At the B3LYP-D4/C-PCM with no outer waters level, aqueous [Ag(C6H4N3)(H2O)] (linear, singlet, ligand bound by 1 ring N; ligand, in any protonation state: benzotriazole) shows a bond length from Ag to the ligand's ring N of 2.079 Å and a bond length from Ag to water of 2.174 Å.
At the B3LYP-D4/C-PCM with no outer waters level, [Ag(CH2N5)(H2O)](aq) (linear, singlet, ligand bound by 1 ring N; ligand, in any protonation state: 5-aminotetrazolate) shows a bond length from Ag to the ligand's ring N of 2.086 Å and a bond length from Ag to water of 2.174 Å.